First-principles data

formula & space group & system & method & result \\
\hline
Ca$_{2}$TiPbO$_{6}$ & Fm$\bar{3}$m, #225 & - & MACE-MPA-0 (machine-learned potential) & lowest optical phonon at the zone centre (negative if imaginary) -235.7 cm⁻¹ \\
GaB$_{5}$N$_{4}$P$_{2}$ & Amm2, #38 & at 1.5 GPa & LDA & calculated smallest direct gap 0.729 eV \\